Computed values

r2SCAN+rVV10 gives Zr6N6I3Cl5 (space group P1) a formation energy of -1.9 eV/atom.